Compound; Space group; Theory; Remark; Result; experiment
SrPbBr2F2; P4mm, no. 99; r²SCAN; -; E_form -2.62 eV atom⁻¹; -
Cs2ThCl6; P-3m1, no. 164; DD-r²SCANH with spin-orbit coupling; -; minimum direct energy gap less the fundamental gap with the dielectric-dependent hybrid DD-r²SCANH 0.00 eV; -
HgNbS2; P-6m2, no. 187; r²SCAN+rVV10; -; theoretical band-gap energy 0.00 eV; -
chalcopyrite lithium indium disulfide; -; G0W0@r²SCAN (with r²SCAN's spin-orbit coupling added); -; "theoretical spin-orbit-corrected G0W0 minimum direct gap 3.84 eV; theoretical energy difference between the lowest direct and fundamental quasiparticle gaps (G₀W₀ including spin–orbit coupling) 0.00 eV"; -
Pb3O4; Pbam; r²SCAN; -; theoretical band-gap energy 1.35 eV; Pb3O4 (red lead, P42/mbc): band gap 2.25 eV
dirubidium telluride; P6_3/mmc, no. 194; GLLB-SC; -; theoretical Eg,dir − Eg (GLLB-SC) 0.00 eV; -
lead disulfide; I4/mcm, no. 140; r²SCAN, of the electrons alone, at long wavelengths; -; "double refraction 0.165; RI 3.455"; -
Ba2Rh2I; P6_3/mmc, no. 194; r²SCAN; the magnetic order is undecided; "largest atomic magnetic moment 0.59 Bohr magnetons; μ0M 0.08 T; magnitude of the spin polarization at the Fermi level 88 %; energy advantage of parallel spin alignment over the best alternative arrangement 0.0 meV per magnetic atom"; -